Task: estimate the a fit to the RPA's screening (on r²SCAN's bands) result for MgPdF6 in R-3, rhombohedral.
Answer: inverse range of the screening 1.39 Å⁻¹

Task: estimate the a fit to the RPA's screening (on r²SCAN's bands) result for AgMg2InTe4 in I-42m.
Answer: inverse range of the screening 1.11 Å⁻¹